Calculated properties

formula  system  theory  result
gaseous ZnMe(NHtBu)  -  PBE0-D3(BJ)  Zn-C internuclear separation (center-ligand) 1.911 Å; Zn-N internuclear separation (center-ligand) 1.804 Å; intrinsic atomic orbital charge on the central Zn 1.25 e; central-atom Zn charge from Bader charge analysis 0.93 e
gaseous ZnMe(OSiMe3)⁺  doublet, cation of: methyl(trimethylsiloxo)zinc  ωB97X-D3(BJ)  r(Zn-C) (center to ligand) 1.913 Å; interatomic distance d(Zn-O) 1.819 Å; angle between the Zn–C and Zn–O bonds 180 °
Zn(C2H5)2·CH3CH(CH3)OH adduct preceding gas-phase protolysis to Zn(CH3CH(CH3)O)(C2H5) and C2H6  multiplicity: singlet  ωB97X-D3(BJ)  distance between the Zn and C atoms whose bond is broken in the reaction 1.97 Å; Mayer bond index of the Zn-C bond that the reaction cleaves 0.95; distance between the H and O atoms whose bond is broken in the reaction 0.97 Å; Mayer bond index of the H-O bond that the reaction cleaves 0.95; d(Zn–O) for the bond formed by the reaction 2.35 Å; Zn-O MBO (bond formed on reaction) 0.14
gaseous ZnMe2  name: dimethylzinc  ωB97X-D3(BJ)  r(Zn-C) (center to ligand) 1.943 Å; angle subtended at Zn by two C atoms 180 °